Calculated properties

At the r2SCAN+rVV10//rev-vdW-DF2 level, the reaction Ru(tmm)(CO)3* → Ru(CH2C(CH)CH2)(CO)3* + H* on Al-terminated RuAl(100) precovered with 1.9 tmm per nm² (1.61 nm² cell, tmm: trimethylenemethane) (remark: the same calculation in rev-vdW-DF2 missed its lab check on clean surfaces' barriers) shows an E_a from the adsorbed reactant of 1.37 eV.

According to optB88-vdW//rev-vdW-DF2, CH3CNCH3(ads) → CH3N(ads) + CH3C(ads) on NiAl(100) with Al termination (remark: the same calculation in rev-vdW-DF2 missed its lab check) has an E_a from the adsorbed reactant of 0.85 eV.

At the r2SCAN+rVV10//rev-vdW-DF2 level, the reaction AlH(CH3)2* → Al(CH3)2* + H* on Al/Ir-terminated IrAl(110) precovered with 2.9 CH2CHCH2 per nm² (1.02 nm² cell) (remark: the same calculation in rev-vdW-DF2 missed its lab check on clean surfaces' barriers; an earlier saddle may be higher) shows an E_a from the adsorbed reactant of 1.28 eV, an E_TS − E(separately adsorbed products) of 1.35 eV and a transition-state level on the energy profile, with the gas-phase reactant as zero of -2.02 eV.

At the RPBE//rev-vdW-DF2 level, the reaction HI* → H* + I* on Rh(111) precovered with 1.9 (Cp) per nm² (1.57 nm² cell) (remark: the saddle is mainly another motion than the bond's breaking; the reactant is unbound in this method, so this means little) shows an E_a from the adsorbed reactant of 0.05 eV.

At the r2SCAN+rVV10//rev-vdW-DF2 level, the reaction HI* → H* + I* on Ru(0001) precovered with 2.5 acac per nm² (1.59 nm² cell, acac: acetylacetonate) (remark: the same calculation in rev-vdW-DF2 missed its lab check on clean surfaces' barriers; an adsorbed state may be short-lived; only a state on top of the layer, and a chemisorbed one may have been missed; the layer rearranges into a higher form than its reference, and a lower one may exist; a lower path, on which other bonds change too, may exist; the saddle is mainly another motion than the bond's breaking) shows an E_a from the adsorbed reactant of 0.37 eV.

At the optB88-vdW//rev-vdW-DF2 level, the AlCl3I* → AlCl3* + I* step on the (101) face of Al/Cu-terminated θ-CuAl2 (remark: the same calculation in rev-vdW-DF2 missed its lab check) shows an E_a from the adsorbed reactant of 0.00 eV.

At the r2SCAN+rVV10//rev-vdW-DF2 level, the dissociation of adsorbed WO2Cl into adsorbed WO2 and Cl on O-covered, Si-terminated tetragonal WSi2(112) (12.9 O nm⁻²) (A = 1.24 nm²) (remark: the same calculation in rev-vdW-DF2 missed its lab check on clean surfaces' barriers; the surface itself rearranges; the layer rearranges into a higher form than its reference, and a lower one may exist; the saddle has no imaginary mode on a rigid slab; may include a further rebuilding of the surface) shows an E_a from the adsorbed reactant of 0.31 eV and an E_TS − E(separately adsorbed products) of 0.32 eV.

At the optB88-vdW//rev-vdW-DF2 level, the reaction Si2Cl6* → 2 SiCl3* on Co/Si-terminated CoSi(100) precovered with 13.7 Si per nm² (A = 1.17 nm²) (remark: the same calculation in rev-vdW-DF2 missed its lab check on clean surfaces' barriers; the barrier may be too low, as DFT didn't follow the whole path; DFT didn't follow the whole path) shows an E_a from the adsorbed reactant of 0.52 eV and a transition-state level on the energy profile, with the gas-phase reactant as zero of -0.26 eV.

According to optB88-vdW//rev-vdW-DF2, the reaction Hf(MeCp)* → Hf* + (MeCp)* on Si-terminated HfSi(210) (axes b < c < a) (remark: the same calculation in rev-vdW-DF2 missed its lab check; a much lower path may exist) has an E_a from the adsorbed reactant of 1.93 eV.

At the optB88-vdW//rev-vdW-DF2 level, the reaction Al(acac)(CH3)* → Al(acac)* + CH3* on Al/Cu-terminated η2-CuAl(001) (axes b < c < a) (acac: acetylacetonate) (remark: the same calculation in rev-vdW-DF2 missed its lab check; the barrier may be too low, as DFT didn't follow the whole path; a much lower path may exist) shows an E_a from the adsorbed reactant of 1.83 eV.

According to r2SCAN+rVV10//rev-vdW-DF2, Co(CO)3(NO)* → Co(CO)2(NO)* + CO* on the Al/Co-terminated CoAl(110) surface with 14.3 preadsorbed Al atoms/nm² (A = 0.91 nm²) (remark: the same calculation in rev-vdW-DF2 missed its lab check on clean surfaces' barriers; the surface itself rearranges; the layer rearranges into a lower form than its reference; an adsorbed state may be short-lived; only an estimate, as no saddle converged; the slab's lower magnetic state isn't used) has an E_a from the adsorbed reactant of 0.63 eV.

According to rev-vdW-DF2, the reaction NiCp2* → Ni(Cp)* + (Cp)* on Ni/Si-terminated NiSi(111) precovered with 5.2 CH3 per nm² (A = 1.54 nm²) (remark: this method missed its lab check on clean surfaces' barriers; a lower path, on which other bonds change too, may exist; DFT didn't follow the whole path; the saddle is mainly another motion than the bond's breaking) has an E_a from the adsorbed reactant of 1.79 eV and a transition-state level on the energy profile, with the gas-phase reactant as zero of 1.25 eV.

At the rev-vdW-DF2 level, the reaction Ir(hfac)(CO)2* → Ir(CF3C(O)CC(CF3)O)(CO)2* + H* on Ir(211) precovered with 5.5 H per nm² (1.82 nm² cell, hfac: hexafluoroacetylacetonate) (remark: this method missed its lab check on clean surfaces' barriers) shows an E_a from the adsorbed reactant of 1.32 eV, a transition-state level on the energy profile, with the gas-phase reactant as zero of -1.58 eV and a coverage-induced shift of the transition-state energy from its clean-surface value, both relative to the gas phase of 1.05 eV.

At the RPBE//rev-vdW-DF2 level, the reaction MoO2(acac)2* → MoO2(acac)* + acac* on Mo(321) precovered with 16.2 B per nm² (1.67 nm² cell, acac: acetylacetonate) (remark: the barrier may be too high, as the path starts above the reactants' lowest state) shows an E_a from the adsorbed reactant of 1.65 eV and a transition-state level on the energy profile, with the gas-phase reactant as zero of 0.38 eV.

At the optB88-vdW//rev-vdW-DF2 level, the dissociation SiHCl3* → SiHCl2* + Cl* on the mixed Ru/Si-terminated RuSi(110) surface (CsCl structure) precovered with 6.2 CO per nm² (A = 0.97 nm²) (remark: the same calculation in rev-vdW-DF2 missed its lab check on clean surfaces' barriers; DFT didn't follow the whole path) shows an E_a from the adsorbed reactant of 1.41 eV and a transition-state level on the energy profile, with the gas-phase reactant as zero of 0.77 eV.

According to optB88-vdW//rev-vdW-DF2, the dissociation of adsorbed MoOCl4 into adsorbed MoCl4 and O on I-covered, Si-terminated tetragonal MoSi2(112) (5.6 I nm⁻²) (A = 1.24 nm²) (remark: the same calculation in rev-vdW-DF2 missed its lab check on clean surfaces' barriers; the surface itself rearranges; the layer rearranges into a higher form than its reference, and a lower one may exist; the barrier may be too high, as the path starts above the reactants' lowest state; the search may have missed a lower arrangement of the layer) has an E_a from the adsorbed reactant of 1.63 eV.

At the r2SCAN+rVV10//rev-vdW-DF2 level, the reaction HfHCpCl* → HfH(Cp)* + Cl* on Hf/N-terminated HfN(100) (remark: the same calculation in rev-vdW-DF2 missed its lab check) shows an E_a from the adsorbed reactant of 0.89 eV.

According to optB88-vdW//rev-vdW-DF2, AlF2(ads) → AlF(ads) + F(ads) on Al-terminated Ni2Al3(10-11) (remark: the same calculation in rev-vdW-DF2 missed its lab check) has an E_a from the adsorbed reactant of 0.43 eV.

At the optB88-vdW//rev-vdW-DF2 level, the reaction Zr(CH3O)(MeCp)2(CH3)* → Zr(MeCp)2(CH3)* + CH3O* on Si-terminated ZrSi2(021) (axes c < a < b) (remark: the same calculation in rev-vdW-DF2 missed its lab check; an earlier saddle may be higher; only an estimate, as no saddle converged) shows an E_a from the adsorbed reactant of 0.89 eV and a transition-state level on the energy profile, with the gas-phase reactant as zero of -0.61 eV.

At the optB88-vdW//rev-vdW-DF2 level, the reaction CH4* → CH3* + H* on Al-terminated γ-TiAl(110) precovered with 10.2 CH3 per nm² (A = 1.37 nm²) (remark: the same calculation in rev-vdW-DF2 missed its lab check on clean surfaces' barriers; the surface itself rearranges; the layer rearranges into a lower form than its reference; the layer has a lower arrangement that the search missed; counts from the reactant's rearranged layer; may include a further rebuilding of the surface) shows an E_a from the adsorbed reactant of 2.34 eV.

At the r2SCAN+rVV10//rev-vdW-DF2 level, the reaction Al(CH3)Cl2* → Al(CH3)Cl* + Cl* on Al-terminated D023-ZrAl3(110) (remark: the same calculation in rev-vdW-DF2 missed its lab check) shows an E_a from the adsorbed reactant of 0.17 eV and a transition-state level on the energy profile, with the gas-phase reactant as zero of -1.87 eV.

At the optB88-vdW//rev-vdW-DF2 level, the reaction ScCp2Cl* → ScCpCl* + (Cp)* on Sc/Si-terminated ScSi(010) (axes c < a < b) (remark: the same calculation in rev-vdW-DF2 missed its lab check; DFT didn't follow the whole path) shows an E_a from the adsorbed reactant of 0.32 eV and a transition-state level on the energy profile, with the gas-phase reactant as zero of -2.26 eV.

According to rev-vdW-DF2, SiH3Cl* → SiH3* + Cl* on F-precovered, Si-terminated NbSi2(10-12) (16.3 F/nm²) (A = 1.53 nm²) (remark: this method missed its lab check on clean surfaces' barriers; the surface itself rearranges; an adsorbed state may be short-lived; it may split as it lands; the layer has a lower arrangement that the search missed; the barrier may be too high, as the path starts above the reactants' lowest state; the saddle has no imaginary mode on a rigid slab; the layer rearranges into a higher form than its reference, and a lower one may exist; may include a further rebuilding of the surface) has an E_a from the adsorbed reactant of 3.41 eV.